Computed values

the bond-breaking step MoCl5* → MoCl4* + Cl* on aluminum-precovered molybdenum (110), 14.3 Al nm⁻² (simulation cell of 1.12 nm² in the surface plane) was studied in rev-vdW-DF2, where its stretched Mo-Cl bond length in the TS geometry (bond breaking) equals 3.42 angstrom, its abs(ν_imag) at the TS, rigid slab equals 22 cm⁻¹, its net atomic Bader charges summed over the adsorbate in the transition state equals -3.36 e and its ΔE_ZPE‡ for the forward reaction equals -0.01 eV.